Task: estimate the PBEsol result for HfNiSn [P6_3/mmc].
Answer: resistivity times mean free path, ρλ (along c) 4.231 10⁻¹⁶ Ω m²

Task: estimate the r²SCAN+rVV10 result for HfCo2Au [P4/mmm].
Answer: net magnetic moment 0.22 μB per atom